We ran r2SCAN+D3(BJ) on Cu2MoCl6 (R3) and found that its ΔH$_f$ is -0.91 eV atom⁻¹.